Computed values

## Si2Cl6* → 2 SiCl3* on I-precovered, Si-terminated NbSi2(10-12) (5.2 I nm⁻²), periodic surface cell of 1.53 square nanometres
harmonic transition-state theory on optB88-vdW//rev-vdW-DF2 results
remark: the same calculation in rev-vdW-DF2 missed its lab check on clean surfaces' barriers; only an estimate, as no saddle converged; may be too fast, as any rise to the separated fragments isn't counted
log10 of the forward rate constant in s⁻¹ at 200 °C: -6.6
log10 of the forward rate constant in s⁻¹ at 300 °C: -3.3
log10 of the forward rate constant in s⁻¹ at 400 °C: -1.0
log10(s_r) at 300 °C, with s_r the reactive sticking coefficient without blocking by the layer: -13.8

## GaN, molybdenum dopant on a gallium site (MoGa), charge +1, spin 1, about C3v symmetry, nucleus: Ga with 4 N at 1.94 to 1.98 Å, 3.27 Å from the atom with the most spin, mean of 3 alike
PBEsol on HSE06 geometries results
remark: the isotropic part lacks core polarization
⁶⁹Ga isotropic hyperfine coupling: 41.4 MHz
b(⁶⁹Ga) (axial hf term, A∥ = a + 2b): 2.38 MHz

## ordered AlSb0.75As0.25 [P-43m], iron dopant on an aluminum site (FeAl), atomically ordered alloy, each species in equilibrium with its pure elemental phase
r2SCAN+rVV10 with HSE06 band edges results
remark: not checked against measurements
defect formation energy with E_F halfway between the VBM and CBM: 1.83 eV
preferred defect charge q with the electron chemical potential at mid-gap: 0.00 e

## RuSi [Pm-3m], stretched equally in all directions within (100), thickness unconstrained
PBEsol results
average biaxial true stress at 0.8% equibiaxial strain: 4.62 GPa
average biaxial true stress at 2% equibiaxial strain: 11.1 GPa
average biaxial true stress at 4% equibiaxial strain: 20.5 GPa
average biaxial true stress at 6% equibiaxial strain: 28.2 GPa

## adsorbed Si2Cl6 on Si(111):Cl with every surface Si site bearing one Cl, associative (non-dissociative) adsorption at 0.87 nm⁻²
r2SCAN+rVV10 results
Bader charge on the adsorbate (net, positive for electron loss): 0.01 e
change in vacuum level on adsorption: 0.00 eV

## otherwise H-covered 4H-SiC(0001), reaction GeH4(g) → GeH3* + H* (dissociative adsorption) at two neighbouring top atoms (bare Si and bare Si), 0.98 nm² cell
r2SCAN+rVV10 results
remark: not checked against measurements; its electronic state is in doubt
E_rxn at the most stable site found (product vs. separated reactants): -3.17 eV

## cristobalite-like GeSe2 [I-42d], argon interstitial (Ar_i)
HSE06 results
remark: this charge state isn't settled
d_min(Ar–Se), q = +2: 2.77 Å
d_min(Ar–Se), q = 0: 2.97 Å
d_min(Ar–Se), q = -2: 3.03 Å

## W vacancy (V_W) close to the interface between amorphous HfO2 and the underlying monolayer WSe2, depth 3.2 Å in the WSe2 monolayer from interface 1, 6 Se neighbours
HSE06+D3(BJ) results
remark: one site in one model; the defect moves or rebonds away from this site; this method missed its lab check
isotropic Se-77 hyperfine coupling constant of the atom with the largest spin density, charge state +3: 11.4 MHz

## first saddle point for oxidation of the Ge-Si bond of Ge(OH)3-SiH3, a cluster model of SiGe, by H2SO5 in water, 3 further explicit waters, etchant at 1 mol/L, its parts already together, multistep oxidation; at this point: Si-O forms, Ge-Si breaks and 2 H transfers
ωB97M-V/SMD//B3LYP-D4 results
WBI of the Ge–Si bond to the leaving group: 0.81
partial charge on the central Ge from IAO population analysis: 1.28 e
IAO partial charge of the leaving silicon atom: 0.57 e

## reaction Rh(acac)(cod)* → Rh(acac)* + cod* on Rh(111) precovered with 15.9 Zn per nm², 1.57 nm² cell, acac: acetylacetonate, cod: 1,5-cyclooctadiene
rev-vdW-DF2 results
remark: this method missed its lab check on clean surfaces' barriers; only an estimate, as no saddle converged
activation barrier relative to the adsorbed reactant: 1.51 eV
E_a,app (from the gas-phase reactant): 0.68 eV

## beta-Ga2O3 [C2/m], cadmium dopant on a gallium site (CdGa), Ga site in a shell of 6 O, mean radius 2.00 Å, charge states 0 and -1 with net moments of 1 μB and 0 μB respectively
HSE06 results
(0/1-) acceptor level above the valence band: 0.93 eV
(0/1-) acceptor level below the conduction band: 3.28 eV

## reaction Ru(Me-amd)2(CO)2* → Ru(CH3NC(CH3)NCH2)(Me-amd)(CO)2* + H* on Ru(0001), Me-amd: N,N'-dimethylacetamidinate
RPBE//rev-vdW-DF2 results
remark: this method puts whole depositions too far uphill
reaction energy E_rxn, non-interacting separate adsorbates: -0.42 eV

## amorphous Al2O3 between Ru(0001) electrodes, model's 45 Ru atoms bonded to twelve Ru in the electrode in a stack
PBEsol on r2SCAN geometries results
remark: atoms' shifts narrowly missed their lab check; one small model of the interface; the stack has a lower, rebuilt form
initial-state ⟨ΔE_B⟩ of Ru 3d referenced to the mean line inside the electrode: 0.08 eV
minimum initial-state Ru 3d core-level shift relative to the mean line inside the electrode: -0.03 eV
highest ruthenium 3d core-level binding-energy shift (initial state) from the average over the interior of the electrode: 0.17 eV

## amorphous SiO2 with 4.1 OH/nm², band of the torsion of OH bonded to Si (mixed with the motion of the slab's own bonds; skeletal bend at Si bonded to four O; the higher in wavenumber of 2 such; one mode per cell) at the reacting site after the step O-H* + SiMe3(OEt) → O-SiMe2(OEt)* + CH4, slab model with a cell area of 1.5 nm²
r2SCAN+rVV10 results
remark: one small patch, and a learned potential made the glass; the product may have lower forms; less sure, as it couples to atoms that were held
portion of the band attributable to the stated motion: 47 %

## In-Ga-Zn oxide (amorphous, 3:1:1 metal atomic ratio), In atom (bonded to 6 O at 2.11 to 2.41 Å), undefected host, quenched structure no. 6
HSE06 on r2SCAN geometries results
remark: such values missed their lab check, which had only other elements; a learned potential made the glass
C_Q(¹¹⁵In): -101 MHz

## I-precovered Ir(111) (4.8 I per nm²) with adsorbed CH3CH2I, periodic surface cell of 1.03 square nanometres
r2SCAN+rVV10//rev-vdW-DF2 results
remark: the same calculation in rev-vdW-DF2 missed its lab check on clean surfaces
binding energy to the surface (negative if bound): -0.76 eV
ΔE_ads relative to the clean surface (positive = weaker adsorption): 0.66 eV

## amorphous indium-gallium oxide (1:2 In:Ga), O atom (bonded to 2 In and 1 Ga at 1.82 to 2.12 Å), undefected host, quenched structure no. 6
r2SCAN results
remark: such values missed their lab check; a learned potential made the glass
¹⁷O NMR quadrupolar coupling parameter C_Q: 4.97 MHz
EFG asymmetry parameter η: 0.42

## the aqueous conversion of [Sb(C6H4O7)(H2O)2]⁻ (roughly square pyramidal, singlet, ligand bound by 1 alcohol O and 2 carboxyl O) to [Sb(C6H5O7)(OH)(H2O)]⁻ (square pyramidal, singlet, ligand bound by 1 alcohol O and 2 carboxyl O, protonated at carboxyl O), balanced by liquid water; ligand, in any protonation state: citrate
PBE0-D3(BJ)/SMD//B3LYP-D4 with no outer waters results
remark: not checked against measurements
standard Gibbs energy change at 25 °C: -5.5 kJ/mol

## fluorinated α-Al2O3(0001), with 10.2 F per nm², top Al atom (originally bonded to 3 F and 3 O) carrying 1 CH3 (the surface has 1 F fewer), in a rebuilt form of the surface, 1.37 nm² cell
r2SCAN+rVV10 results
remark: a state may be metastable; the surface has many rebuilt forms, and lower ones may exist
outward movement of the Al atom: 0.13 Å

## Nb2N [P-31m], diffusion of interstitial chlorine, resting configuration: Cl substituting for N, displaced N atom pushed off its site, maximum-diffusivity direction within the (001) plane, P_Cl2 = 1 bar, dilute solution assumed, no compound formed
PBEsol + harmonic transition-state theory on rescaled r2SCAN geometries and vibrations results
remark: not checked against measurements; the lowest interstitial has a host atom off its site, which may take a high barrier to reach; in the undisturbed crystal it would dissolve less, bind to vacancies more strongly and perhaps move faster; the small cell strains the saddle, raising its energy; reaching this path from the most stable site may cost more
log10 permeability in atoms/(m·s) at 100 °C: -46.7
log10 permeability in atoms/(m·s) at 400 °C: -18.4
log10 permeability in atoms/(m·s) at 800 °C: -5.3

## SiHI2 adsorbed on Si-terminated TaSi2(10-12) precovered with 7.9 CH3 per nm², 1.53 nm² cell
RPBE//rev-vdW-DF2 results
remark: the same calculation in rev-vdW-DF2 missed its lab check on clean surfaces; the surface itself rearranges; the layer has a lower arrangement that the search missed
formation energy relative to HI(g), SiH4(g) and H2(g): -0.27 eV

## m-HfO2, niobium–calcium defect pair (NbHf–CaHf), charge -1, atom: Ca with 7 O at 2.20 to 2.39 Å, part of the defect
r2SCAN results
net Bader charge on Ca in the ground state: 1.57 e

## amorphous Si2N2O with 1.7 NH2, 3.4 OH and 3.4 NH per nm², C atom (bonded to O and 2 C) of intact adsorbed hexafluoroacetylacetone (enol), coverage 0.85 per nm²
PBEsol ΔSCF on r2SCAN+rVV10 geometries results
remark: not checked against measurements; one small patch, and a learned potential made the glass; the surface is metastable, as it has a lower form; at best metastable, as a reacted form is lower
change in carbon 1s binding energy from that of carbon bonded to O and 2 C in gaseous hexafluoroacetylacetone at heavy-atom distances of 1.23, 1.43 and 1.54 Å: -2.42 eV

## CH3CH2CH2* → CH3CHCH2* + H* on the Si-terminated Mo5Si3(110) surface
rev-vdW-DF2 results
remark: this method missed its lab check
activation barrier relative to the adsorbed reactant: 1.11 eV